Calculated properties

HSE06 predicts that a pair made of Mg on the Si site and P on the Si site in 4H-SiC (4H polytype, charge 0, spin 1/2, on the quasi-cubic site of Si and the quasi-cubic site of Si, about C1 symmetry, nucleus: Si with 4 C at 1.85 to 1.89 Å, 1.85 Å from the atom with the most spin) (remark: the isotropic part lacks core polarization) has an isotropic hyperfine interaction with the ²⁹Si nucleus of 29.2 MHz and an anisotropic ²⁹Si hyperfine constant b (A∥ = a + 2b) of 0.46 MHz.
binary-encounter-Bethe (BEB) theory on G0W0 levels//ωB97X-D3(BJ) predicts that gaseous Al(SiH3)Cl (name: chloro(silyl)aluminium) (remark: not checked against measurements) has a total electron-impact ionization cross section at 8 eV of 0.0102 Å², a total electron-impact ionization cross section at 10 eV of 0.399 Å², a total electron-impact ionization cross section at 12 eV of 0.931 Å², a total electron-impact ionization cross section at 15 eV of 2.91 Å², a total electron-impact ionization cross section at 20 eV of 6.09 Å² and a total electron-impact ionization cross section at 30 eV of 9.79 Å².
PBEsol ΔSCF on r2SCAN geometries predicts that a pair made of Mg on the Hf site and Ti on the Hf site in monoclinic HfO$_{2}$ [P2$_{1}$/c, No. 14] (charge -2, atom: Mg with 7 O at 2.07 to 2.49 Å, part of the defect) (remark: such values missed their lab check, which had only other elements; the frozen core may make Mg's shifts 10 to 20% too large) has a Mg 2p core-level binding energy shift relative to substitutional Mg on the Hf site in charge state -2 of 0.16 eV.
r2SCAN on r2SCAN+rVV10 geometries gives an O atom (bonded to C, and to Zr of the surface) of intact adsorbed benzaldehyde on hydroxylated m-ZrO$_{2}$($\bar{1}$11) slab with 4.5 bridge-bonded OH per nm² of surface (coverage 0.75 per nm²) (remark: a bond of the surface opens) a net Bader charge of the oxygen atom in the ground state of -1.26 e, an O Bader charge (core-hole state, incl. hole charge) of -0.73 e and an adsorbate Bader electron gain in the core-hole state (overstates charge transfer) of 0.30.
DD-RSH-CAM gives Ir on Cd's site in wurtzite CdSe [P63mc] a q$_{min}$ (lowest stable charge state) of 0.00 e.
ωB97M(2) with measured sublimation enthalpies and rev-vdW-DF2's formation energy of the solid predicts that the reaction Mo(PF3)6(g) + 4 SiH2I2(g) → MoSi2(s) + 2 SiI4(g) + 6 PF3(g) + 4 H2(g) (remark: the same calculation in ωB97M-V missed its lab check) has an enthalpy of reaction at 298 K of 1.26 eV.
HISS predicts that an indium–oxygen divacancy in bixbyite In$_{2}$O$_{3}$ (on the In site with 6 O neighbours at a mean 2.19 Å, net spin 1 μB at charge 0 and 0 μB at charge -1) (remark: one charge is never the lowest (negative U); the host also self-traps holes; such values missed their lab check) has a PL band width W(0 K) for hole capture by the -1 state of 0.49 eV.
LAK on r2SCAN geometries predicts that a Zn atom (bonded to 4 O at 1.90 to 2.07 Å) (the lower in coupling of 2 such) in amorphous Ga-Zn mixed oxide with a molar Ga-to-Zn ratio of 1:5 (defect-free, quenched sample 5) (remark: such values missed their lab check; a learned potential made the glass) has a ⁶⁷Zn C_Q of 22.9 MHz.
r2SCAN on r2SCAN+rVV10 geometries gives reacted AlMe3 (split into C2H6Al (on Ga and O) and CH3 (on Ga)) on clean β-Ga$_{2}$O$_{3}$(010) surface (coverage 0.73 per nm²) (remark: the surface is metastable, as it has a lower form; other products may be lower) an adsorbate-induced vacuum level shift relative to the adsorbate-free surface of -0.50 eV.
r2SCAN predicts that an extra Co atom in amorphous SiO2 of low density (charge +1, mean over cells) (remark: not checked against measurements; the glass is a bond-switching model) has a ΔE‡ for 10 Å migration from the lowest-energy site of 0.68 eV.
RPBE-D3//r2SCAN+rVV10 gives NO/β-Si$_{3}$N$_{4}$(0001) with 6.0 OH and 6.0 NH per nm² (coverage 0.67 per nm², intact) (remark: not checked against measurements; the surface is metastable, as it has a lower form) an electronic adsorption energy ΔE$_{ads}$, exothermic negative of -0.17 eV.
PBEsol + Landauer transport predicts that Ru at the Σ5 (310)[001] symmetric tilt grain boundary in bcc W (substituting for W, 1.26 solute atoms per nm²) (remark: the same calculation in r2SCAN missed its lab check on pure metals' clean boundaries; may not be converged) has a ΔRA relative to the clean boundary of 0 fΩ m², a specific resistance of 1.03 fΩ m², a mean reflection coefficient for electrons of 49.5 % and a Landauer conductance per unit area of 0.4808 ×10¹⁵ S/m².
ωB97M-V/SMD//B3LYP-D4 gives the Si(SiH$_{3}$)$_{3}$-SiH$_{3}$ silicon model cluster at the second transition state of aqueous ClO⁻ oxidation of its Si-Si bond (3 further explicit waters, etchant at 1 mol/L, multistep oxidation; at this point: Si-O forms, Si-Si breaks and O-Cl breaks) a Wiberg bond index (WBI) for the Si-Si bond to the departing group of 0.77, an IAO partial charge of the central Si of -0.20 e, a partial charge on the leaving silicon from intrinsic atomic orbital analysis of 0.63 e and a Si-O Wiberg bond order (forming bond) of 0.10.
r2SCAN gives H_i in a-In-Ga-O (In:Ga = 3:1) (charge +1, as a hydroxyl whose O is bonded to In at 2.16 Å, In at 2.36 Å, In at 2.47 Å, with the next O 1.98 Å from H) (remark: a learned potential made the glass; this method's wavenumbers just missed their lab check) a harmonic ν(O-H) of 3466 cm^-1, an O–H distance of 0.979 Å and a Q$_{B}$(H) of 0.60 e.
r2SCAN on r2SCAN+rVV10 geometries predicts that a surface Ta atom (bonded to H and 10 Ta, and to Si of the adsorbate; level with the adsorbate-free surface's top heavy atom; one of 3 alike) beside reacted SiH4 (split into SiH (on Ta) and 3 × H (on Ta)) on bare Ta(110) (coverage 0.81 per nm²) (remark: other products may be lower) has a net Bader charge of the tantalum atom in the ground state of 0.26 e, a Ta Bader charge (core-hole state, incl. hole charge) of -0.52 e and a CLS_max − CLS_min for Ta 4f7/2 over like atoms (initial state) of 0.29 eV.
r2SCAN gives an excess chlorine atom in a-TiN (in one cell, at the highest saddle of the easiest endless path, with nearby atoms Ti 2.34, Ti 2.39, Ti 2.44, N 2.55, N 2.60, Ti 2.62, N 2.68, Ti 2.97 Å away, without zero-point energy) (remark: not checked against measurements; the glass itself settled at a site, which makes this unsure; a most stable site has a host atom moved to another place, and a lower one may have been missed; one hop may have a higher saddle; an unconverged hop may be higher; for H in metallic glasses such barriers are mostly above the measured ones; a learned potential made the glass) an energy barrier to diffusion E$_{diff}$ of 3.56 eV.